Simulation summary

We ran HSE06 ΔSCF on r2SCAN geometries on a Zn atom (with a share of the trapped electrons; neighbours O at 1.95 and 2.18 Å; H at 1.97 Å; nearest metal In at 2.61 Å; 1.47 Å from the defect) at an O vacancy holding one H (charge -1; as H on metal; the missing O was bonded to 1 In, 1 Ga and 1 Zn; nearest metals Zn at 1.5 Å, Ga at 1.9 Å, In at 2.2 Å, Zn at 2.7 Å and In at 3.1 Å) in low-density amorphous InGaZnO4 (5.24 g/cm³) (remark: not checked against measurements; a learned potential made the glass; metals trap two of the electrons, and in HSE06 such forms are almost never as stable as charge +1; without the cell's charged background, about 0.2 eV higher per unit of positive charge) and found that its Zn 2p XPS binding energy shift vs. the mean over Zn atoms in the defect-free film is 0.61 eV.
We ran rev-vdW-DF2 on BH2F on Ru(0001) (remark: this method missed its lab check on binding energies; a bond is so stretched that an adsorbate may be little more than its pieces) and found that its free energy of adsorption with harmonic vibrational contributions at 200 °C and 10 Pa is -1.11 eV, its free energy of adsorption with harmonic vibrational contributions at 300 °C and 10 Pa is -0.88 eV and its free energy of adsorption with harmonic vibrational contributions at 400 °C and 10 Pa is -0.64 eV.
When bis(ethylcyclopentadienyl)ruthenium adsorbed on a full inhibitor layer of hexamethyldisilazane (bound by SiMe3(NHSiMe3) + H* → SiC3H9* + SiC3H11N; 2.8 per nm²) on OH-terminated amorphous SiO2 (4.1 OH nm⁻²) (1.45 nm² cell) is calculated with r2SCAN+rVV10 (remark: one patch of a glass that a learned potential made; the slab has a lower form), the d_min(H_molecule–O_surface) is 2.44 angstrom, the z-position of the precursor Ru relative to the top heavy atom of the undisturbed layer is 1.5 angstrom and the net molecular charge in the adsorbed state (Bader partitioning) is 0.00 e.
We ran PBEsol on rescaled r2SCAN geometries on a free-standing 3.07 nm thick (111) film of CoSi2 (Fm-3m) (30 atomic layers, both faces Si-terminated and cut 0.77 Å above the next Co layer, with 8.2 F atoms/nm² adsorbed in an ordered layer on the top face, 300 K, current along [10-1]) (remark: not checked against measurements) and found that its ballistic-limit G/W is 27.7 G₀/nm, its specific ballistic conductance G_b/A is 0.700 ×10¹⁵ S/m², its ballistic conductance per unit area relative to bulk is 0.871, its bulk-normalized conductivity (CRTA, same τ as bulk) is 0.704 and its ballistic conductance relative to the clean film along the same crystal direction is 0.926.
We ran transition-state theory on rev-vdW-DF2//r2SCAN+rVV10 on the reaction N-Hf(NMe2)3* + NH3 → N-Hf(NH2)(NMe2)2* + HNMe2 (co-reactant's ligand exchange; following N-H* + Hf(NMe2)4 → N-Hf(NMe2)3* + HNMe2; the grafted Hf is bonded to one NH and one NH2 of the surface) on β-Si3N4(0001) with 6.0 NH2 and 6.0 NH per nm² (1.50 nm² cell) (remark: r2SCAN+rVV10 missed its lab check on barriers) and found that its log k (base 10, s⁻¹) referenced to the adsorbed state, T = 300 °C is 6.3 and its log k (base 10, s⁻¹) referenced to the adsorbed state, T = 400 °C is 7.3.
When a Zn atom (bonded to 4 O at 1.85 to 2.04 Å) in amorphous 2:1:2 indium-gallium-zinc oxide (defect-free, quenched sample 4) is calculated with r2SCAN (remark: such values missed their lab check; a learned potential made the glass), the ⁶⁷Zn quadrupolar coupling constant C_Q is -24.6 MHz and the η (EFG) is 0.37.
We ran r2SCAN on r2SCAN+rVV10 geometries on an O atom (in Cl3MoO; bonded to Mo) of the adsorbed product of the step O-H* + MoOCl4 → O-MoOCl3* + HCl on monoclinic HfO2(-111) hydroxylated to 2.3 bridged and 2.3 terminal OH groups/nm² (coverage 0.76 per nm²) (remark: the product may have lower forms; less sure, as electrons probably drifted into a level that the hole pulls down) and found that its Bader atomic charge q(O) in the core-hole final state, hole charge counted is -0.48 e and its ΔN_Bader of the adsorbate (core-hole state minus ground state, overestimates charge transfer) is 0.41.
When the splitting of the cyclic adsorbate CH2CHCHCHCHCH into adsorbed C6H6 and one hydrogen adatom on the (110) face of molybdenum is calculated with r2SCAN+rVV10//rev-vdW-DF2 (remark: not checked against measurements), the reaction energy with each species adsorbed separately is -0.87 eV.
We ran RPBE//rev-vdW-DF2 on HCN(ads) on Si-terminated MoSi2(112), tetragonal phase (remark: the same calculation in rev-vdW-DF2 missed its lab check on binding energies; the surface itself rearranges) and found that its free energy of adsorption with harmonic vibrational contributions at 200 °C and 10 Pa is 0.41 eV, its free energy of adsorption with harmonic vibrational contributions at 300 °C and 10 Pa is 0.68 eV and its free energy of adsorption with harmonic vibrational contributions at 400 °C and 10 Pa is 0.95 eV.
We ran rev-vdW-DF2 on an ordered monolayer of the thiol C8H18S (R-SH → RS* + ½ H2, R = octyl) on unmodified silver (111) (3.97 molecules per nm², 2 per cell) (remark: without the metal adatoms that real thiolates bind) and found that its number of gauche defects in the tails is 0 per cell, its average number of bonds to the surface is 2.5 per molecule and its mean bond length between adsorbate S and surface Ag is 2.58 angstrom.
When an N vacancy in a TiN(001)–a-ZrO2–TiN(001) sandwich containing 5.2 surplus O atoms per nm² (4.3 Å inside the electrode from interface 1, at a site bonded to 6 Ti, 8.6×10¹³ per cm²) is calculated with PBEsol (remark: one site in one model; only its sign was checked against measurements), the ΔΦ_B,n (> 0 when the effective work function increases) is 0.03 eV.
We ran HSE06 on r2SCAN geometries on B substituting for C at the (110) antiphase boundary in silicon carbide (SiC) (F-43m) (after sliding sideways from the ideal structure, charge -1) (remark: not checked against measurements; the reference site may not be converged) and found that its segregation energy at the site closest to the fault plane (negative = bound) is -1.110 eV.